Calculations on Ir3Ni2Cu in P3m1, No. 156 with DFT-PBEsol yield a heat of formation of 0.09 eV atom⁻¹. With DFT-HSE06, we obtain for Hf2CN4 in P-3m1, No. 164 a heat of formation of -1.17 eV atom⁻¹. With r2SCAN-L, we obtain for AgZn2GaS4 in Ama2 (remark: doubtful: it includes the strain energy of another functional's geometry) a heat of formation of -0.73 eV atom⁻¹. Calculations on CaCdO2 in P4/mmm with rSCAN (remark: doubtful: it includes the strain energy of another functional's geometry) yield a heat of formation of -2.28 eV atom⁻¹.